Relaxed structures from a DFT study of Cu on Ga's site at the Ga core of the 30° Shockley partial in GaP (F-43m)

They can include metastable forms and reference structures, such as a clean host or a free molecule. Learned potentials proposed many of the starting structures, and made any amorphous part.

The defect in the dipole's cell (CuGa287P288, charge +2), relaxed in r2SCAN:
576
Lattice="20.6184 -18.908 0.9328 19.5518 18.908 -0.8187 0 0 15.4207" pbc="T T T"
P 12.013 9.049 -0.34
Ga 27.621 9.815 -0.279
P 16.53 5.899 -0.173
Ga 25.433 6.674 -0.186
P 18.736 9.036 -0.16
P 25.408 9.028 -0.199
Ga 14.253 9.835 -0.233
Ga 20.964 9.816 -0.152
P 14.277 12.212 -0.22
P 21.063 2.741 -0.055
Ga 16.595 3.54 -0.104
Ga 23.277 3.528 -0.074
P 23.218 5.886 -0.138
Ga 18.761 6.676 -0.14
P 20.966 12.176 -0.125
Ga 16.524 12.977 -0.141
Ga 23.188 12.958 -0.149
P 16.587 15.341 -0.066
P 23.211 15.317 -0.081
Ga 18.832 16.137 -0.035
P 12.472 -0.445 0.144
P 18.964 -0.4 0.072
Ga 14.626 0.395 0.06
Ga 21.178 0.383 0.059
Ga 19.099 -2.759 0.181
Ga 12.493 -2.812 0.28
Ga 25.808 -2.758 0.256
P 28.164 -6.672 0.4
Ga 10.315 -6.066 0.45
P 30.42 -3.448 0.413
Ga 30.4 -5.842 0.494
P 10.346 -3.751 0.455
P 8.071 -6.75 0.567
Ga 5.864 -2.794 0.683
Ga 32.687 -2.69 0.806
P 5.908 -0.416 0.818
Ga 3.761 0.423 0.919
P 39.63 -0.402 1.038
Ga 37.425 0.404 1.086
P 32.855 -0.337 1.183
P 4.063 2.771 1.151
Ga 6.332 3.54 1.219
P 6.386 5.903 1.321
Ga 33.165 3.607 1.431
P 33.205 5.953 1.475
Ga 8.639 6.659 1.504
P 9.214 -0.608 1.616
P 10.985 2.695 1.628
P 30.953 2.889 1.617
Ga 28.753 6.718 1.618
P 28.744 9.065 1.63
Ga 10.891 9.857 1.564
Ga 13.212 3.53 1.738
P 13.159 5.893 1.662
P 26.554 5.901 1.734
Ga 15.396 6.682 1.737
P 15.381 9.048 1.707
Ga 24.296 9.811 1.738
P 17.72 2.748 1.849
Ga 26.6 3.542 1.802
P 19.88 5.89 1.797
Ga 22.103 6.671 1.79
P 22.076 9.029 1.773
Ga 17.618 9.823 1.763
P 17.633 12.187 1.788
P 24.292 12.167 1.762
Ga 19.866 12.971 1.811
P 28.869 -0.393 1.933
P 24.395 2.746 1.86
Ga 19.943 3.531 1.862
P 19.917 15.333 1.885
Ga 22.146 16.13 1.874
P 15.65 -0.4 2.041
P 22.3 -0.407 2.002
Ga 11.304 0.371 1.997
Ga 17.862 0.392 2.003
Ga 24.499 0.389 1.986
P 18.015 -16.139 2.108
Ga 20.241 -15.342 2.08
P 20.227 -3.546 2.118
Ga 15.777 -2.759 2.139
Ga 22.449 -2.764 2.126
P 20.3 -12.982 2.162
Ga 15.869 -12.179 2.219
Ga 22.532 -12.197 2.175
P 15.869 -9.825 2.246
P 22.55 -9.836 2.206
Ga 18.091 -9.043 2.205
P 18.065 -6.686 2.192
P 24.775 -6.693 2.229
Ga 20.288 -5.904 2.179
P 13.572 -3.564 2.225
P 26.966 -3.541 2.217
Ga 30.93 0.626 2.228
Ga 24.786 -9.056 2.252
Ga 13.612 -5.924 2.265
Ga 27.008 -5.904 2.302
Ga 9.19 -2.896 2.307
Ga 29.193 -2.714 2.266
P 29.279 -9.866 2.398
Ga 11.418 -9.079 2.372
P 11.404 -6.73 2.398
P 31.531 -6.666 2.449
Ga 6.956 -5.969 2.508
Ga 33.781 -5.908 2.637
P 6.974 -3.616 2.558
Ga 7.214 0.387 2.628
P 33.839 -3.541 2.709
Ga 36.105 -2.773 2.804
P 2.733 -0.409 2.849
Ga 0.538 0.406 2.895
P 36.337 -0.413 3.001
Ga 34.148 0.373 3.076
P 7.5 2.706 3.134
P 34.256 2.759 3.31
Ga 32.099 6.726 3.421
Ga 9.779 3.442 3.481
P 9.773 5.833 3.463
P 29.862 6.018 3.545
P 12.013 9.043 3.515
Ga 29.883 3.698 3.555
Ga 12.01 6.661 3.565
Ga 14.254 9.826 3.626
Ga 27.63 9.828 3.578
P 14.278 12.195 3.641
P 14.347 2.743 3.708
P 27.727 2.759 3.718
P 16.523 5.895 3.683
P 23.225 5.892 3.718
Ga 18.756 6.675 3.716
Ga 25.439 6.683 3.668
P 18.736 9.037 3.695
P 25.415 9.038 3.656
Ga 20.965 9.82 3.703
P 20.976 12.183 3.729
Ga 16.521 12.97 3.719
Ga 23.202 12.969 3.706
P 21.071 2.745 3.801
Ga 16.583 3.533 3.755
Ga 23.282 3.534 3.781
P 16.58 15.333 3.798
P 23.255 15.333 3.772
Ga 18.82 16.131 3.826
P 18.999 -0.4 3.929
P 25.607 -0.406 3.936
Ga 14.473 0.392 3.938
Ga 21.203 0.389 3.921
Ga 27.799 0.38 3.877
P 21.339 -16.137 4
Ga 23.578 -15.34 4.017
Ga 19.112 -2.758 4.038
P 12.23 -0.42 4.042
Ga 16.912 -15.34 4.051
P 16.968 -12.979 4.128
P 23.644 -12.98 4.105
Ga 19.191 -12.191 4.097
P 19.202 -9.83 4.129
Ga 21.43 -9.048 4.13
P 21.41 -6.688 4.115
Ga 16.954 -5.904 4.121
Ga 23.641 -5.91 4.142
P 23.584 -3.55 4.074
P 16.9 -3.547 4.064
Ga 12.439 -2.774 4.14
Ga 25.81 -2.759 4.111
Ga 25.887 -12.202 4.172
P 25.916 -9.834 4.192
Ga 14.762 -9.048 4.184
P 14.739 -6.696 4.177
P 12.549 -9.843 4.267
Ga 28.159 -9.05 4.299
P 28.17 -6.67 4.251
Ga 10.26 -5.906 4.314
Ga 30.409 -5.839 4.341
P 10.222 -3.515 4.326
P 30.439 -3.446 4.251
P 8.062 -6.727 4.424
Ga 5.936 -2.796 4.534
Ga 32.731 -2.739 4.641
P 6.186 -0.428 4.63
Ga 3.941 0.395 4.743
Ga 31.012 0.624 4.727
P 39.594 -0.408 4.911
P 33.069 -0.412 5.025
Ga 37.404 0.406 4.962
P 4.092 2.758 4.996
Ga 6.35 3.529 5.059
P 6.396 5.896 5.165
Ga 33.196 3.621 5.255
P 33.216 5.962 5.326
P 31.002 2.87 5.427
Ga 8.644 6.659 5.352
Ga 10.892 9.856 5.416
P 10.942 2.671 5.508
P 13.147 5.878 5.522
Ga 28.751 6.739 5.491
P 28.744 9.078 5.497
Ga 13.191 3.507 5.603
Ga 26.602 3.547 5.628
P 26.555 5.906 5.59
Ga 15.388 6.671 5.596
Ga 22.103 6.673 5.643
P 15.378 9.039 5.567
P 22.074 9.03 5.628
Ga 17.616 9.818 5.619
Ga 24.295 9.807 5.593
P 17.635 12.182 5.645
P 24.287 12.162 5.623
P 24.401 2.747 5.715
P 17.724 2.751 5.7
Ga 19.944 3.534 5.714
P 19.881 5.892 5.651
Ga 19.868 12.969 5.664
P 19.923 15.332 5.735
Ga 22.152 16.135 5.716
P 15.668 -0.404 5.839
P 29.083 -0.338 5.779
Ga 17.871 0.395 5.826
Ga 20.237 -15.337 5.936
P 22.314 -0.403 5.871
Ga 24.519 0.39 5.853
P 18.01 -16.137 5.961
P 20.298 -12.977 6.017
Ga 22.53 -12.188 6.031
Ga 20.291 -5.9 6.038
P 13.575 -3.567 6.047
P 20.232 -3.542 5.979
Ga 15.778 -2.761 5.979
Ga 22.455 -2.76 5.984
Ga 11.175 0.362 6.047
Ga 15.879 -12.171 6.069
P 15.874 -9.819 6.104
P 22.553 -9.827 6.061
Ga 18.095 -9.038 6.062
Ga 24.79 -9.047 6.108
P 18.068 -6.681 6.052
P 24.786 -6.681 6.083
Ga 13.617 -5.924 6.104
P 26.996 -3.521 6.064
Ga 29.23 -2.684 6.099
P 29.28 -9.867 6.25
Ga 11.42 -9.077 6.193
P 11.408 -6.731 6.191
Ga 27.023 -5.89 6.151
P 31.53 -6.668 6.303
Ga 6.951 -5.981 6.379
Ga 9.157 -2.893 6.376
Ga 33.783 -5.923 6.498
P 6.95 -3.633 6.454
P 33.841 -3.557 6.573
P 2.766 -0.402 6.644
Ga 36.102 -2.774 6.669
Ga 0.565 0.407 6.712
Ga 7.083 0.405 6.683
P 36.316 -0.408 6.889
Ga 34.138 0.433 6.943
P 7.463 2.735 7.011
P 9.155 -0.601 7.062
P 34.263 2.789 7.161
P 9.765 5.847 7.321
Ga 32.1 6.736 7.268
Ga 9.756 3.463 7.35
Ga 29.887 3.618 7.359
P 29.882 5.961 7.391
Ga 12.007 6.667 7.422
P 12.011 9.049 7.372
Ga 27.622 9.816 7.442
P 16.529 5.901 7.539
Ga 25.433 6.676 7.521
P 25.409 9.029 7.512
Ga 14.255 9.825 7.486
P 14.281 12.197 7.504
P 14.37 2.743 7.561
P 27.719 2.779 7.566
Ga 16.593 3.543 7.607
Ga 23.278 3.533 7.631
P 23.219 5.889 7.573
Ga 18.759 6.678 7.571
P 18.735 9.037 7.552
Ga 20.963 9.817 7.559
P 20.966 12.177 7.587
Ga 16.526 12.971 7.575
Ga 23.188 12.958 7.562
P 23.211 15.317 7.632
Ga 27.899 0.432 7.675
P 21.065 2.744 7.655
P 16.591 15.335 7.654
Ga 18.836 16.134 7.681
P 21.346 -16.137 7.847
P 18.967 -0.397 7.786
P 25.695 -0.394 7.776
Ga 14.623 0.397 7.771
Ga 21.182 0.387 7.775
Ga 16.93 -15.332 7.909
Ga 23.586 -15.343 7.861
P 16.885 -3.541 7.92
P 23.604 -3.539 7.927
Ga 19.102 -2.754 7.892
P 12.469 -0.444 7.855
P 16.973 -12.974 7.983
P 23.648 -12.982 7.952
Ga 19.197 -12.187 7.954
Ga 25.892 -12.21 8.02
P 19.208 -9.827 7.984
P 25.917 -9.839 8.045
Ga 14.753 -9.043 8.038
Ga 21.436 -9.043 7.986
P 14.725 -6.688 8.034
P 21.42 -6.682 7.97
Ga 16.945 -5.9 7.977
Ga 23.651 -5.901 7.995
Ga 12.492 -2.811 7.991
Ga 25.836 -2.753 7.958
P 12.531 -9.821 8.121
P 28.167 -6.673 8.106
P 30.422 -3.458 8.107
Ga 28.159 -9.055 8.152
Ga 10.315 -6.064 8.162
Ga 30.405 -5.852 8.196
P 10.346 -3.75 8.168
P 8.072 -6.75 8.284
Ga 5.864 -2.795 8.395
Ga 32.699 -2.771 8.486
P 5.908 -0.417 8.531
Ga 3.761 0.423 8.633
P 32.975 -0.406 8.831
P 39.648 -0.406 8.76
Ga 37.452 0.406 8.81
P 4.062 2.772 8.862
Ga 6.332 3.541 8.929
P 6.386 5.904 9.032
Ga 33.223 3.624 9.119
P 33.214 5.963 9.178
Ga 8.639 6.66 9.215
P 9.213 -0.607 9.327
Ga 30.991 0.631 9.291
P 10.984 2.696 9.339
P 30.995 2.915 9.314
Ga 28.763 6.703 9.339
Ga 10.89 9.858 9.276
Ga 13.211 3.531 9.449
P 13.159 5.895 9.373
P 26.556 5.905 9.443
P 15.382 9.046 9.426
P 28.749 9.053 9.353
Ga 24.296 9.811 9.448
Ga 26.596 3.552 9.493
P 19.879 5.891 9.507
Ga 15.396 6.681 9.452
Ga 22.102 6.673 9.499
P 22.076 9.031 9.483
Ga 17.619 9.823 9.477
P 17.634 12.186 9.505
P 24.293 12.167 9.473
Ga 19.867 12.969 9.524
P 17.719 2.749 9.558
P 24.399 2.746 9.563
Ga 19.942 3.533 9.569
P 19.918 15.332 9.602
Ga 22.146 16.129 9.587
P 22.332 -0.401 9.703
P 28.982 -0.379 9.705
Ga 11.303 0.372 9.708
Ga 17.857 0.393 9.711
Ga 24.544 0.391 9.682
P 18.022 -16.136 9.818
Ga 20.248 -15.338 9.791
P 20.236 -3.541 9.826
Ga 15.776 -2.759 9.848
Ga 22.46 -2.759 9.833
P 15.647 -0.4 9.75
P 20.303 -12.979 9.872
Ga 15.881 -12.173 9.924
Ga 22.536 -12.193 9.885
P 22.555 -9.83 9.916
Ga 18.096 -9.039 9.914
P 18.07 -6.682 9.901
P 24.784 -6.683 9.939
Ga 20.294 -5.899 9.888
P 13.571 -3.565 9.935
P 26.99 -3.525 9.927
P 15.873 -9.821 9.953
Ga 24.791 -9.049 9.961
Ga 13.612 -5.925 9.975
Ga 27.021 -5.895 10.009
Ga 9.19 -2.895 10.018
Ga 29.236 -2.738 9.986
P 29.277 -9.864 10.109
Ga 11.419 -9.082 10.081
P 11.405 -6.733 10.11
P 31.525 -6.661 10.165
Ga 6.956 -5.967 10.221
P 6.974 -3.615 10.27
Ga 7.215 0.388 10.339
Ga 33.776 -5.914 10.355
P 33.828 -3.537 10.43
Ga 36.097 -2.773 10.515
P 2.734 -0.409 10.566
Ga 0.539 0.406 10.618
P 36.314 -0.406 10.706
Ga 34.138 0.423 10.803
P 7.5 2.708 10.845
P 34.263 2.79 11.029
Ga 32.102 6.705 11.133
Ga 9.779 3.443 11.192
P 9.774 5.835 11.173
P 12.012 9.047 11.227
Ga 29.871 3.599 11.303
P 29.879 5.947 11.259
Ga 12.011 6.663 11.276
Ga 14.253 9.832 11.341
Ga 27.631 9.825 11.289
P 14.347 2.742 11.418
P 27.694 2.772 11.426
P 16.524 5.893 11.395
P 23.224 5.891 11.425
Ga 18.757 6.674 11.427
Ga 25.438 6.682 11.376
P 18.737 9.036 11.406
P 25.414 9.037 11.366
Ga 20.966 9.819 11.414
P 14.274 12.207 11.36
P 20.978 12.182 11.441
Ga 16.519 12.977 11.431
Ga 23.203 12.968 11.416
P 21.069 2.744 11.506
Ga 16.584 3.531 11.466
Ga 23.28 3.533 11.485
P 16.57 15.342 11.513
P 23.257 15.333 11.484
Ga 18.814 16.133 11.538
P 19 -0.402 11.63
P 25.648 -0.4 11.635
Ga 14.471 0.391 11.648
Ga 21.205 0.387 11.614
Ga 27.843 0.427 11.639
P 21.339 -16.136 11.714
Ga 23.579 -15.34 11.729
Ga 19.112 -2.761 11.744
Ga 16.931 -15.334 11.765
P 16.971 -12.974 11.839
P 23.645 -12.979 11.816
Ga 19.197 -12.189 11.808
P 19.204 -9.828 11.839
Ga 21.434 -9.045 11.84
P 21.414 -6.684 11.825
Ga 16.953 -5.91 11.83
P 16.899 -3.551 11.772
P 23.594 -3.544 11.782
Ga 12.439 -2.775 11.85
Ga 25.824 -2.754 11.822
P 12.229 -0.421 11.752
Ga 25.887 -12.201 11.883
P 25.916 -9.832 11.903
Ga 14.76 -9.059 11.894
P 14.736 -6.704 11.887
Ga 23.647 -5.905 11.851
P 12.545 -9.859 11.977
Ga 28.158 -9.049 12.011
P 28.166 -6.666 11.965
Ga 10.26 -5.908 12.024
P 10.222 -3.517 12.037
P 30.423 -3.441 11.988
P 8.062 -6.729 12.136
Ga 30.402 -5.842 12.064
Ga 5.937 -2.794 12.244
Ga 32.692 -2.69 12.336
P 6.188 -0.426 12.341
Ga 3.943 0.396 12.455
P 39.569 -0.404 12.624
P 32.938 -0.31 12.664
Ga 37.37 0.407 12.687
P 4.093 2.759 12.708
Ga 6.351 3.53 12.77
P 6.396 5.898 12.876
Ga 33.166 3.59 12.989
P 33.201 5.945 13.046
Cu 30.966 0.528 13.126
Ga 8.645 6.661 13.063
Ga 10.893 9.86 13.13
P 10.943 2.671 13.218
P 30.988 2.778 13.166
P 13.148 5.878 13.232
Ga 28.757 6.709 13.198
P 28.745 9.058 13.2
Ga 13.192 3.506 13.313
P 26.55 5.905 13.299
Ga 15.389 6.671 13.306
P 15.379 9.04 13.277
P 22.075 9.027 13.338
Ga 17.617 9.82 13.329
Ga 24.294 9.806 13.303
P 24.287 12.161 13.333
P 17.725 2.747 13.409
P 24.387 2.744 13.421
Ga 19.946 3.53 13.422
Ga 26.586 3.55 13.36
P 19.882 5.889 13.36
Ga 22.104 6.67 13.353
P 17.635 12.185 13.353
Ga 19.868 12.97 13.374
P 19.922 15.333 13.443
Ga 22.151 16.135 13.425
P 15.669 -0.407 13.547
Ga 17.873 0.391 13.532
Ga 24.502 0.385 13.541
P 22.3 -0.408 13.563
P 28.99 -0.301 13.572
P 18.006 -16.136 13.68
Ga 20.236 -15.338 13.65
P 20.298 -12.977 13.729
Ga 22.53 -12.189 13.742
Ga 20.288 -5.907 13.747
P 20.227 -3.547 13.686
Ga 15.778 -2.766 13.688
Ga 22.45 -2.765 13.69
Ga 15.873 -12.19 13.786
P 15.865 -9.832 13.816
P 22.553 -9.826 13.772
Ga 18.091 -9.049 13.773
Ga 24.791 -9.047 13.82
P 18.062 -6.689 13.761
P 24.784 -6.679 13.795
Ga 13.616 -5.931 13.814
P 13.574 -3.572 13.756
P 26.988 -3.512 13.785
Ga 11.176 0.362 13.758
Ga 11.418 -9.088 13.903
P 11.407 -6.739 13.9
Ga 27.023 -5.89 13.87
Ga 29.226 -2.675 13.854
P 29.281 -9.863 13.961
P 31.526 -6.66 14.02
Ga 6.95 -5.978 14.087
Ga 9.158 -2.893 14.085
Ga 33.768 -5.884 14.203
P 6.95 -3.631 14.163
P 33.81 -3.496 14.286
Ga 36.082 -2.754 14.378
P 2.761 -0.401 14.352
Ga 0.557 0.406 14.419
Ga 7.086 0.406 14.392
P 36.235 -0.389 14.597
Ga 34.015 0.435 14.674
P 7.464 2.736 14.722
P 9.157 -0.601 14.771
P 34.244 2.791 14.894
P 9.766 5.848 15.031
Ga 32.088 6.721 14.992
Ga 9.757 3.463 15.06
Ga 29.881 3.568 15.098
P 29.873 5.936 15.099
Ga 12.008 6.666 15.131
P 14.371 2.742 15.271
P 27.693 2.766 15.281
Ga 27.776 0.4 15.424
P 25.594 -0.406 15.491
P 21.345 -16.137 15.559
Ga 16.913 -15.339 15.626
Ga 23.586 -15.343 15.572
P 23.582 -3.551 15.638
P 16.882 -3.545 15.63
P 16.967 -12.979 15.7
P 23.647 -12.982 15.663
Ga 19.192 -12.192 15.666
Ga 25.892 -12.211 15.731
P 19.203 -9.832 15.696
Ga 21.431 -9.049 15.697
P 14.722 -6.694 15.745
P 21.411 -6.69 15.681
Ga 16.942 -5.906 15.688
Ga 23.641 -5.91 15.708
P 12.525 -9.831 15.833
P 25.916 -9.84 15.756
Ga 14.749 -9.053 15.752
Ga 28.157 -9.055 15.865
